At the rev-vdW-DF2 level, the dissociation of adsorbed Al(CH3)3 into adsorbed Al(CH3)2 and CH3 on the Al/Ir-terminated IrAl(110) surface bearing 2.9 PF3 per nm² (1.02 nm² cell) (remark: this method missed its lab check on clean surfaces' barriers; a bond is so stretched that an adsorbate may be little more than its pieces; no saddle, as the path falls straight to the products) shows an energy at the proposed path's maximum minus that of the non-interacting adsorbed products of 0.73 eV.

According to DFT (PBEsol), Ru diffusing through the bulk of bcc Mo (remark: the same calculation in r2SCAN missed its lab check) has a migration energy of the Ru–vacancy pair on Mo sites of 1.13 eV.

At the harmonic transition-state theory on optB88-vdW//rev-vdW-DF2 level, the formation of 2 O* from surface-bound O2 on the (0001) facet of Ru with CO already adsorbed at an areal density of 9.8 nm⁻² (1.02 nm² cell) (remark: the same calculation in rev-vdW-DF2 missed its lab check on clean surfaces' barriers) shows a log10(kf/s⁻¹) at 200 °C of 12.5, a log10(kf/s⁻¹) at 300 °C of 12.6, a log10(kf/s⁻¹) at 400 °C of 12.7 and a log10 of the reverse rate coefficient in s⁻¹ per surface site at 300 °C, for unit coverages of the reacting species of -16.2.

At the PBEsol on r²SCAN+rVV10 geometries level, an unsupported 5-cation-layer slab model of the (111) surface of cubic fluorite CeO2 (Fm-3m) (with 1 × (O replaced by 2 Cl) on each face per 51 Å² cell) (remark: not checked against measurements) shows a surface energy (mean of both faces, relative to the crystal and free HCl and H2O at 0 K) of 0.3 J/m2, an energy relative to the bulk cubic (fluorite, Fm-3m) phase and free HCl and H2O at 0 K of 104.8 meV per cation, an E(products) − E(reactants) per O replaced by 2 Cl when the clean slab reacts with HCl and liberates H2O of -1.584 eV and a vacuum-level difference ΔE_vac between the two sides (absolute value) of 0.00 eV.

At the r²SCAN+rVV10 level, an F atom (bonded to Ta; accepting an H bond from O; one of 4 alike) of intact adsorbed TaF5 on α-cristobalite SiO2(101) with 2.4 OSiMe3 and 2.4 OH per nm² (coverage 0.61 per nm²) (remark: one of several forms of this termination) shows a length of the F–Ta bond of 1.90 angstrom, an acceptor···H separation in the H bond accepted from O–H of 1.89 angstrom and a vertical distance above the highest heavy atom of the adsorbate-free surface of -2.0 angstrom.

At the optB86b-vdW on r²SCAN geometries level, Ir diffusion by exchange with a vacancy in hexagonal molybdenum monophosphide (#187) (on Mo's site, paired with a vacancy of Mo) (remark: not checked against measurements; a structure wasn't relaxed in its final electronic state) shows an Eb(solute–vacancy), with Eb > 0 for attraction of 0.30 eV.

According to HSE06 hybrid DFT, N on O's site near the interface of SiO2 on the polar faces of Al0.25Ga0.75N (1.1 Å into the amorphous SiO2 from interface 1, the metal face, (0001), of Al0.25Ga0.75N against SiO2, at a site bonded to 1 Al + 1 Si) (remark: one site in one model; this method missed its lab check) has an effective electron correlation energy, U_eff, of the defect in charge state +2 of 0.81 eV, an effective electron correlation energy, U_eff, of the defect in charge state +1 of 1.04 eV and an effective electron correlation energy, U_eff, of the defect in charge state 0 of 0.97 eV.

At the HISS level, a pair made of a N vacancy and a H interstitial defect in β-trisilicon tetranitride (on the N site with 3 Si neighbours at a mean 1.74 Å, net spin 0 μB at charge -2 and 1 μB at charge -3) shows a configuration coordinate displacement ΔQ for the -2/-3 transition of 1.81 amu^½ Å and a maximum ionic displacement between the -2 and -3 charge states of 0.17 angstrom.

According to PW6B95-D3(BJ)//ωB97X-D3(BJ), the gas-phase insertion Pt(CH3)2(cod) + SiHCl → Pt(SiHClCH3)(CH3)(cod) (cod: 1,5-cyclooctadiene) (remark: the same calculation in ωB97M-V missed its lab check on transition metals' reaction enthalpies) has a ΔHr(T = 298 K) of -307.6 kJ/mol.

According to r²SCAN+rVV10, a C atom (in C9H17N2Zr; bonded to H, 2 C and Zr; one of 5 alike) of the adsorbed product of the step O-H* + ZrCp(NMe2)3 → O-Zr(C5H5)(NMe2)2* + HNMe2 on hydroxylated (0001)-oriented α-Al2O3 slab with 5.1 singly coordinated and 5.1 bridging OH groups per nm² (coverage 0.73 per nm²) (remark: the product may have lower forms) has a length of the C–H bond of 1.08 angstrom, a shortest C-C bond distance of 1.41 angstrom, a max. C-C bond distance of 1.42 angstrom, a length of the C–Zr bond of 2.55 angstrom and a vertical distance above the highest heavy atom of the adsorbate-free surface of 2.2 angstrom.

According to HSE06 hybrid DFT, an O atom (bonded to 3 Al at 1.79 to 1.86 Å; 2.7 Å from the defect's centre; 1.2 Å into the amorphous Al2O3 from the interface) at an O vacancy (charge 0; 1.1 Å into the amorphous In3GaZn2O8 from the interface) in a stack of amorphous Al2O3 on amorphous In3GaZn2O8 (remark: one small model of the interface; includes a wider rearrangement of the stack; atoms move off their sites) has an IAO partial charge on O in the ground state of -0.89 e.

At the r2SCAN meta-GGA level, the recoil ejection of SiCl from the surface of Cl-passivated 2×1 Si(100) surface with each dimer atom capped by a single Cl (kick 25° from the outward normal at a random open azimuth to the group SiCl as a whole, which has 3 Si-Si bonds to the surface and whose Si lies 1.94 Å below the highest atom, 1.18 nm² cell at 0 K) (remark: this method missed its lab check on differences between elements' cohesive energies) shows an energy cost of removing a neutral SiCl group with both fragment and surface held rigid of 6.23 eV.

At the r2SCAN meta-GGA level, the V_Pt–P complex in cubic platinum dialuminide (#225) (P next to 8 Al) shows a P LVM energy (lowest of 3 modes, fixed host) of 28 meV, a P LVM energy (middle of 3 modes, fixed host) of 28 meV and an energy of the highest of the three local vibrational modes of P in a frozen host lattice of 28 meV.

According to RPBE//rev-vdW-DF2, the reaction Hf(NH3)Cp2Cl2* → Hf(HCl)(NH2)Cp2Cl* on Hf/N-terminated HfN(100) (remark: this method puts whole depositions too far uphill; an adsorbate's ring lies on the surface, and has nearly left its metal) has a reaction energy with each species adsorbed separately of 0.87 eV.

At the PBEsol on HSE06 geometries level, a pair made of substitutional La on the Zr site and substitutional Y on the Hf site in hafnium zirconate (#7) (polar orthorhombic phase, Hf and Zr in alternate (001) planes, charge -1, spin 1/2, about C1 symmetry, nucleus: Zr with 7 O at 2.03 to 2.31 Å, 2.13 Å from the atom with the most spin) (remark: this charge is never the stable one) shows an integrated spin magnetization in the atom's Voronoi volume of -0.009 electrons.

According to r²SCAN+rVV10, a single Sb adatom at a type-A step edge (square microfacet) of Ni(111) (remark: not checked against measurements) has an adatom binding energy at the foot of the step, relative to the free atom (negative if bound) of -4.961 eV.

At the HSE06 hybrid DFT level, N on O's site in HfO2 (Pca21) (on the O site with 3 Hf neighbours at a mean 2.10 Å, net spin 1 μB at charge +2 and 0 μB at charge +1, in a metastable form at charge +2) (remark: such barriers missed their lab check, and real ones can be far lower) shows a height of the crossing point above the initial-state minimum in the configuration coordinate diagram, electron capture at q = +2 of 2.24 eV, a Marcus barrier height for electron trapping at the defect with charge +2 of 1.79 eV and a Marcus barrier height for hole trapping at the defect with charge +1 of 0.00 eV.

At the RPBE-D3//r²SCAN+rVV10 level, adsorption of WF6 on fluorinated wurtzite ZnO(0001) carrying 5.6 bridging F per square nanometre (coverage 0.92 per nm², reacted: split into WF5 (on O and Zn) and F (on Zn), 1 W-F bond opened) (remark: not checked against measurements; the slab has an unscreened polarization field; other products may be lower) shows a reactive adsorption energy from the gas (negative if exothermic) of -1.31 eV.

At the DD-PBE0 level, an O vacancy holding one H in amorphous In-Y oxide (In:Y = 5:1) (Fermi level at the conduction band minimum, against ½O2 and ½H2) (remark: a learned potential made the glass; not checked against measurements) shows a standard deviation of the defect formation energy across sites (q = +1) of 0.22 eV.

At the HISS level, substitutional W on the Ti site in rutile titania (#136) (net spin 1 μB at charge +1 and 2 μB at charge 0) (remark: depends on the cell's size; from an extrapolated curve; such values missed their lab check) shows a structural relaxation energy of the q = 0 state from the atomic positions of the q = +1 state of 1.11 eV and a dimensionless Huang–Rhys coupling constant S for the defect relaxing in charge state 0 from its charge +1 geometry of 18.

According to r2SCAN meta-GGA, a Ga-on-As antisite in gallium(III) arsenide (net spin 3 μB at charge +1 and 2 μB at charge 0) (remark: the spin is unsure; one charge would lose its carrier to a band; this method missed its lab check) has a donor level (0/+) above Ev of -0.08 eV and a donor ionization energy (0/+) of 1.03 eV.

According to r2SCAN meta-GGA, cleavage on the (10-10) plane of CdSe (P63mc) (wurtzite structure) (remark: this method missed its lab check; leaves out plastic flow and lattice trapping) has a lowest mode-I Griffith critical stress intensity KG among all crack-front directions of 0.173 MPa m^0.5 and a maximum Griffith mode-I fracture toughness over crack-front directions of 0.178 MPa m^0.5.

At the r2SCAN meta-GGA level, a pair made of substitutional Be on the B site and a N vacancy in h-boron nitride (#194) (at the measured lattice, charge 0) (remark: such values missed their lab check) shows an initial-state N 1s core-level shift (CLS) in binding energy vs. pristine bulk, mean over 2 atoms 2.0 Å from the defect centre of -1.31 eV, an initial-state N 1s core-level shift (CLS) in binding energy vs. pristine bulk, mean over 2 atoms 2.5 Å from the defect centre of 0.39 eV, an initial-state N 1s core-level shift (CLS) in binding energy vs. pristine bulk, mean over 2 atoms 3.1 Å from the defect centre of 0.44 eV, a N 1s initial-state CLS (binding-energy scale, perfect-crystal reference) of one atom at a distance of 3.4 Å from the defect centre of 0.02 eV and a N 1s initial-state CLS (binding-energy scale, perfect-crystal reference) of one atom at a distance of 3.7 Å from the defect centre of -0.34 eV.

At the HSE06 on r²SCAN geometries level, an O atom (bonded to 2 In and 1 Zn; 2.65 Å from the defect) at an O vacancy holding two H (charge +2; as one H on metal and a hydroxyl; the missing O was bonded to 3 In; nearest metals In at 2.0 Å, In at 2.3 Å, In at 2.7 Å, Zn at 2.8 Å and In at 3.5 Å) in a-In-Zn-O (cation ratio In:Zn = 5:1) (remark: such values missed their lab check; a learned potential made the glass) shows a ¹⁷O quadrupolar coupling constant C_Q of 5.82 MHz.